crystal, symmetry, method, high-frequency dielectric constant, real part of the refractive index, optical birefringence, normal-incidence reflectance below the band gap, electronic polarizability [Å³ per formula unit]
tetragonal AsCrO6Sc, "P42nm, no. 102", HSE06, 5.62, 2.37, 0.013, 0.165, 13.2